Simulation summary

harmonic transition-state theory on RPBE//rev-vdW-DF2 predicts that F atom transfer from adsorbed SiFI2 to the Si-terminated Mo3Si(110) surface, leaving SiI2* has a log10(k$_1$/s⁻¹), forward step, T = 200 °C of 2.8, a log10(k$_1$/s⁻¹), forward step, T = 300 °C of 4.5, a log10(k$_1$/s⁻¹), forward step, T = 400 °C of 5.7 and a lg(k$_{rev}$/s⁻¹) at 300 °C, site-normalised, unit coverages of 7.6.
harmonic transition-state theory on RPBE//rev-vdW-DF2 gives H atom transfer from adsorbed CH$_2$NCH to the Si-terminated NiSi$_2$(111) surface, leaving CH$_2$NC* (remark: the surface itself rearranges) a log10(k$_1$/s⁻¹), forward step, T = 200 °C of 3.6, a log10(k$_1$/s⁻¹), forward step, T = 300 °C of 5.5 and a log10(k$_1$/s⁻¹), forward step, T = 400 °C of 6.8.
harmonic transition-state theory on optB88-vdW//rev-vdW-DF2 predicts that cleavage of fluorine from surface-bound CH$_3$F, with CH$_3$ and F both staying adsorbed, on θ-CuAl$_2$(001) terminated by aluminum (remark: the same calculation in rev-vdW-DF2 missed its lab check on barriers; a structure isn't fully relaxed) has a log10(k$_1$/s⁻¹), forward step, T = 200 °C of 10.0, a log10(k$_1$/s⁻¹), forward step, T = 300 °C of 10.5, a log10(k$_1$/s⁻¹), forward step, T = 400 °C of 10.8, a lg(k$_{rev}$/s⁻¹) at 300 °C, site-normalised, unit coverages of -12.2 and a log10 γ at 300 °C, γ = reaction probability per gas-surface collision of -1.7.
harmonic transition-state theory on rev-vdW-DF2 gives the reaction CH3N(CH)CHCN(CH2)CH3* + O* → CH3N(C)CHCN(CH2)CH3* + OH* on Co(0001) (remark: this method missed its lab check on barriers; close to its periodic image, so may depend on the cell's size) a lg(k$_f$/s⁻¹) at 200 °C, site-normalised, unit coverages of 1.0, a lg(k$_f$/s⁻¹) at 300 °C, site-normalised, unit coverages of 3.2, a lg(k$_f$/s⁻¹) at 400 °C, site-normalised, unit coverages of 4.7 and a lg(k$_{rev}$/s⁻¹) at 300 °C, site-normalised, unit coverages of 2.5.
harmonic transition-state theory on rev-vdW-DF2 predicts that the bond-breaking step that turns adsorbed C$_2$H$_4$ into adsorbed CH$_2$CH plus hydrogen adatom on Al/Sc-terminated Al$_3$Sc(111) (remark: this method missed its lab check on barriers) has a log10(k$_1$/s⁻¹), forward step, T = 200 °C of 3.7, a log10(k$_1$/s⁻¹), forward step, T = 300 °C of 5.3, a log10(k$_1$/s⁻¹), forward step, T = 400 °C of 6.5, a lg(k$_{rev}$/s⁻¹) at 300 °C, site-normalised, unit coverages of 5.8 and a log10 γ at 300 °C, γ = reaction probability per gas-surface collision of -3.0.
harmonic transition-state theory on RPBE//rev-vdW-DF2 predicts that cyclo[C(CH$_2$CH$_2$)CHCHCHCH](ads) + O(ads) → cyclo[C(CHCH$_2$)CHCHCHCH](ads) + OH(ads) on Ru(10$\bar{1}$1) (remark: only an estimate, as no saddle converged) has a lg(k$_f$/s⁻¹) at 200 °C, site-normalised, unit coverages of 1.4, a lg(k$_f$/s⁻¹) at 300 °C, site-normalised, unit coverages of 3.4, a lg(k$_f$/s⁻¹) at 400 °C, site-normalised, unit coverages of 4.9 and a lg(k$_{rev}$/s⁻¹) at 300 °C, site-normalised, unit coverages of 2.4.
harmonic transition-state theory on rev-vdW-DF2 gives the fragmentation of surface-bound CH$_3$NC(CH$_2$)NCH$_3$ into surface-bound CH$_3$NCNCH$_3$ and CH$_2$ on silicon-terminated CoSi$_2$(111) with 16.1 predeposited silicon atoms per square nanometer (surface cell area 1.12 nm²) (remark: this method missed its lab check on clean surfaces' barriers; the barrier may be too high, as the path starts above the reactants' lowest state; the surface itself rearranges) a log10(k$_1$/s⁻¹), forward step, T = 200 °C of -6.0, a log10(k$_1$/s⁻¹), forward step, T = 300 °C of -2.5, a log10(k$_1$/s⁻¹), forward step, T = 400 °C of 0.0 and a lg(k$_{rev}$/s⁻¹) at 300 °C, site-normalised, unit coverages of 6.0.
harmonic transition-state theory on optB88-vdW//rev-vdW-DF2 gives the reaction cyclo[C(CH2CH3)(SiH2)CHCHCHCH]* → (EtCp)* + SiH2* on Ni/Si-terminated NiSi(010) (axes b < a < c) (remark: the same calculation in rev-vdW-DF2 missed its lab check on barriers) a log10(k$_1$/s⁻¹), forward step, T = 200 °C of 5.4, a log10(k$_1$/s⁻¹), forward step, T = 300 °C of 6.8, a log10(k$_1$/s⁻¹), forward step, T = 400 °C of 7.7 and a lg(k$_{rev}$/s⁻¹) at 300 °C, site-normalised, unit coverages of 2.5.
harmonic transition-state theory on r2SCAN+rVV10//rev-vdW-DF2 predicts that the reaction BF2* → BF* + F* on Rh(211) (remark: the same calculation in rev-vdW-DF2 missed its lab check on barriers; the slab's lower magnetic state isn't used) has a log10(k$_1$/s⁻¹), forward step, T = 200 °C of 4.2, a log10(k$_1$/s⁻¹), forward step, T = 300 °C of 5.7, a log10(k$_1$/s⁻¹), forward step, T = 400 °C of 6.7 and a lg(k$_{rev}$/s⁻¹) at 300 °C, site-normalised, unit coverages of 4.1.
harmonic transition-state theory on RPBE//rev-vdW-DF2 predicts that H atom transfer from adsorbed CH$_3$CHCHC to the Si-terminated NbSi$_2$(10$\bar{1}$2) surface, leaving CH$_2$CHCHC* has a log10(k$_1$/s⁻¹), forward step, T = 200 °C of 0.7, a log10(k$_1$/s⁻¹), forward step, T = 300 °C of 2.9, a log10(k$_1$/s⁻¹), forward step, T = 400 °C of 4.5 and a lg(k$_{rev}$/s⁻¹) at 300 °C, site-normalised, unit coverages of 6.2.
harmonic transition-state theory on optB88-vdW//rev-vdW-DF2 predicts that the dissociation of Mo((CH$_3$)$_3$CN)(NH)* into Mo(NH)* and (CH$_3$)$_3$CN* on Mo/N-terminated β-Mo$_2$N(001) (remark: the same calculation in rev-vdW-DF2 missed its lab check on barriers; the program warned about an electronic state; only an estimate, as no saddle converged) has a log10(k$_1$/s⁻¹), forward step, T = 200 °C of -1.8, a log10(k$_1$/s⁻¹), forward step, T = 300 °C of 0.7, a log10(k$_1$/s⁻¹), forward step, T = 400 °C of 2.5 and a lg(k$_{rev}$/s⁻¹) at 300 °C, site-normalised, unit coverages of 10.2.
harmonic transition-state theory on optB88-vdW//rev-vdW-DF2 predicts that the surface step Rh(C$_2$H$_5$)(ads) → Rh(ads) + C$_2$H$_5$(ads) on RhAl(110) with mixed Al/Rh termination (remark: the same calculation in rev-vdW-DF2 missed its lab check on barriers) has a log10(k$_1$/s⁻¹), forward step, T = 200 °C of 4.3, a log10(k$_1$/s⁻¹), forward step, T = 300 °C of 5.8, a log10(k$_1$/s⁻¹), forward step, T = 400 °C of 6.9 and a lg(k$_{rev}$/s⁻¹) at 300 °C, site-normalised, unit coverages of 9.2.